Calculated properties

## amorphous InGaZnO4 (a-InGaZnO4), Zn atom (bonded to 5 O; 3.75 Å from the defect) at an O vacancy with one H 2.3 Å away (charge -1; as H on metal; the missing O was bonded to 3 In and 1 Ga; the metals nearest to the vacant site are In at 1.9 Å, In at 1.9 Å, Ga at 2.1 Å, In at 2.6 Å and Ga at 3.6 Å)
HSE06 on r2SCAN geometries results
remark: such values missed their lab check; a learned potential made the glass; it may ionize in a larger cell; metals trap two of the electrons, and in HSE06 such forms are almost never as stable as charge +1
quadrupole coupling C_Q of ⁶⁷Zn: -17.2 MHz

## a-InGaZnO (In:Ga:Zn = 1:3:6), Zn atom (bonded to 4 O; 3.09 Å from the defect) at an O vacancy (charge +2; the missing O was bonded to 4 Zn; nearest metals Zn at 2.4 Å, Zn at 2.8 Å, Zn at 3.0 Å, Zn at 3.1 Å and Ga at 3.6 Å)
r2SCAN meta-GGA results
remark: such values missed their lab check; a learned potential made the glass; includes a lasting rearrangement of the glass
quadrupole coupling C_Q of ⁶⁷Zn: 25.3 MHz
field-gradient asymmetry η: 0.60

## amorphous In-Zn-O with In:Zn = 1:5, Zn atom (bonded to 4 O; 3.87 Å from the defect) at an O vacancy (charge +2; the missing O was bonded to 1 In and 3 Zn; nearest metals Zn at 2.2 Å, In at 2.3 Å, Zn at 2.3 Å, Zn at 2.5 Å and Zn at 3.3 Å)
r2SCAN meta-GGA results
remark: such values missed their lab check; a learned potential made the glass
quadrupole coupling C_Q of ⁶⁷Zn: 23.8 MHz
field-gradient asymmetry η: 0.69

## amorphous Ga-Zn oxide (Ga:Zn = 1:2), Zn atom (bonded to 4 O; 2.93 Å from the defect) at interstitial H (charge -1; as H on metal; nearest metals Zn at 1.6 Å, Zn at 1.7 Å, Ga at 2.5 Å, Zn at 2.9 Å and Zn at 2.9 Å)
HSE06 on r2SCAN geometries results
remark: such values missed their lab check; a learned potential made the glass; usually not the lowest form at this charge; includes a lasting rearrangement of the glass
quadrupole coupling C_Q of ⁶⁷Zn: 14.3 MHz

## amorphous In-Zn-O with In:Zn = 5:1, Zn atom (bonded to 5 O; 3.15 Å from the defect) at an O vacancy (charge 0; the missing O was bonded to 2 In and 1 Zn; nearest metals In at 1.2 Å, In at 2.1 Å, Zn at 2.2 Å, Zn at 3.1 Å and In at 3.4 Å)
r2SCAN meta-GGA results
remark: such values missed their lab check; a learned potential made the glass; the sign means little, as η is near 1
quadrupole coupling C_Q of ⁶⁷Zn: -8.8 MHz
field-gradient asymmetry η: 0.94

## amorphous Ga-Zn oxide (Ga:Zn = 1:1), Zn atom (bonded to 4 O at 1.88 to 2.11 Å), defect-free, quenched sample 7
HSE06 on r2SCAN geometries results
remark: such values missed their lab check; a learned potential made the glass
quadrupole coupling C_Q of ⁶⁷Zn: 23.2 MHz

## amorphous In-Zn-O with In:Zn = 1:2, Zn atom (bonded to 4 O at 1.93 to 2.05 Å), quenched structure 4, no defects
r2SCAN meta-GGA results
remark: such values missed their lab check; a learned potential made the glass
quadrupole coupling C_Q of ⁶⁷Zn: -20.3 MHz
field-gradient asymmetry η: 0.74

## a-InGaZnO (In:Ga:Zn = 3:2:1), Zn atom (bonded to 4 O at 1.93 to 2.16 Å), quenched structure 6, no defects
r2SCAN meta-GGA results
remark: such values missed their lab check; a learned potential made the glass
quadrupole coupling C_Q of ⁶⁷Zn: 29.7 MHz
field-gradient asymmetry η: 0.23

## amorphous In-Zn-O with In:Zn = 2:1, Zn atom (bonded to 5 O; to 4 O without the defect; 2.66 Å from the defect) at interstitial H (charge -1; as a hydroxyl; nearest metals Zn at 2.5 Å, Zn at 2.7 Å, In at 2.7 Å, In at 3.0 Å and In at 3.0 Å)
HSE06 on r2SCAN geometries results
remark: such values missed their lab check; a learned potential made the glass; the structure isn't a minimum in HSE06; it may ionize in a larger cell; metals trap two of the electrons, and in HSE06 such forms are almost never as stable as charge +1; includes a lasting rearrangement of the glass
quadrupole coupling C_Q of ⁶⁷Zn: -25.9 MHz

## amorphous Ga-Zn-O with Ga:Zn = 1:5, Zn atom (bonded to 4 O at 1.93 to 2.00 Å), quenched structure 4, no defects
HSE06 on r2SCAN geometries results
remark: such values missed their lab check; a learned potential made the glass
quadrupole coupling C_Q of ⁶⁷Zn: -16.8 MHz

## a-InGaZnO (In:Ga:Zn = 1:2:1), Zn atom (bonded to 4 O; 4.00 Å from the defect) at an O vacancy holding one H (charge -1; as H on metal; the missing O was bonded to 2 In and 1 Ga; nearest metals Zn at 1.6 Å, Ga at 1.7 Å, In at 2.3 Å, In at 2.5 Å and In at 3.7 Å)
r2SCAN meta-GGA results
remark: such values missed their lab check; a learned potential made the glass; metals trap two of the electrons, and in HSE06 such forms are almost never as stable as charge +1
quadrupole coupling C_Q of ⁶⁷Zn: 11.4 MHz
field-gradient asymmetry η: 0.24

## amorphous In-Ga-Zn oxide (In:Ga:Zn = 1:1:2), Zn atom (bonded to 4 O; 3.51 Å from the defect) at an O vacancy (charge 0; the missing O was bonded to 2 Ga and 1 Zn; nearest metals Ga at 1.5 Å, Ga at 1.7 Å, Zn at 2.0 Å, Zn at 3.5 Å and Ga at 3.6 Å)
HSE06 on r2SCAN geometries results
remark: such values missed their lab check; a learned potential made the glass
quadrupole coupling C_Q of ⁶⁷Zn: -12.7 MHz

## a-InGaZnO (In:Ga:Zn = 2:1:3), Zn atom (neighbours O at 1.98, 2.16, 2.17, 2.25 and 2.37 Å; H at 1.74 Å; nearest metal Zn at 2.48 Å; 1.74 Å from the defect) at an O vacancy holding one H (charge +1; as H on metal; the missing O was bonded to 1 In, 1 Ga and 2 Zn; nearest metals Zn at 1.8 Å, Zn at 1.9 Å, In at 2.2 Å, Ga at 2.3 Å and Zn at 3.4 Å)
r2SCAN meta-GGA results
remark: such values missed their lab check; a learned potential made the glass; the sign means little, as η is near 1
quadrupole coupling C_Q of ⁶⁷Zn: -9.1 MHz
field-gradient asymmetry η: 0.98

## a-InGaZnO (In:Ga:Zn = 3:1:2), Zn atom (bonded to 3 O and 1 H; to 4 O without the defect; 1.88 Å from the defect) at an O vacancy holding one H (charge +1; as H on metal; the missing O was bonded to 1 In and 2 Zn; nearest metals Zn at 1.9 Å, Zn at 2.0 Å, In at 2.1 Å, In at 3.3 Å and Ga at 3.4 Å)
HSE06 on r2SCAN geometries results
remark: such values missed their lab check; a learned potential made the glass; the sign means little, as η is near 1
quadrupole coupling C_Q of ⁶⁷Zn: 20.9 MHz

## amorphous Ga-Zn oxide (Ga:Zn = 2:1), Zn atom (bonded to 4 O at 1.93 to 2.11 Å), defect-free, quenched sample 8
r2SCAN meta-GGA results
remark: such values missed their lab check; a learned potential made the glass
quadrupole coupling C_Q of ⁶⁷Zn: 20.4 MHz
field-gradient asymmetry η: 0.25

## a-InGaZnO (In:Ga:Zn = 3:1:1), Zn atom (bonded to 4 O; 2.09 Å from the defect) at an O vacancy (charge +2; the missing O was bonded to 3 In and 1 Zn; nearest metals Zn at 2.1 Å, In at 2.3 Å, In at 2.4 Å, In at 2.6 Å and Ga at 3.8 Å)
HSE06 on r2SCAN geometries results
remark: such values missed their lab check; a learned potential made the glass
quadrupole coupling C_Q of ⁶⁷Zn: -29.7 MHz

## a-InGaZnO (In:Ga:Zn = 1:1:4), Zn atom (bonded to 4 O at 1.93 to 2.00 Å), quenched structure 5, no defects
HSE06 on r2SCAN geometries results
remark: such values missed their lab check; a learned potential made the glass; the sign means little, as η is near 1
quadrupole coupling C_Q of ⁶⁷Zn: 16.7 MHz

## a-InGaZnO (In:Ga:Zn = 5:1:6), Zn atom (bonded to 6 O; 3.68 Å from the defect) at an O vacancy (charge 0; the missing O was bonded to 1 In, 1 Ga and 2 Zn; nearest metals Ga at 1.4 Å, Zn at 1.6 Å, Zn at 1.7 Å, In at 2.7 Å and Zn at 3.3 Å)
HSE06 on r2SCAN geometries results
remark: such values missed their lab check; a learned potential made the glass
quadrupole coupling C_Q of ⁶⁷Zn: -17.9 MHz

## a-InGaZnO (In:Ga:Zn = 2:1:2), Zn atom (bonded to 4 O; 3.50 Å from the defect) at interstitial H (charge -1; as H on metal; nearest metals Zn at 1.7 Å, Zn at 1.7 Å, In at 3.2 Å, In at 3.2 Å and Zn at 3.5 Å)
LAK on r2SCAN geometries results
remark: such values missed their lab check; a learned potential made the glass; usually not the lowest form at this charge
quadrupole coupling C_Q of ⁶⁷Zn: 21.5 MHz

## amorphous In-Zn-O with In:Zn = 1:3, Zn atom (bonded to 4 O; 3.62 Å from the defect) at an O vacancy with one H 3.4 Å away (charge -1; as H on metal; the missing O was bonded to 3 In and 1 Zn; the metals nearest to the vacant site are In at 1.7 Å, Zn at 2.0 Å, Zn at 2.2 Å, Zn at 2.7 Å and Zn at 3.0 Å)
LAK on r2SCAN geometries results
remark: such values missed their lab check; a learned potential made the glass; it may ionize in a larger cell; metals trap two of the electrons, and in HSE06 such forms are almost never as stable as charge +1
quadrupole coupling C_Q of ⁶⁷Zn: 13.4 MHz